Q: What does r2SCAN+rVV10 give for Rh1 Sb1 Sr1(001) surface in P2$_{1}$/c, No. 14 (top layer Sb, then Sr)?
A: The workfunction is 3.8 eV.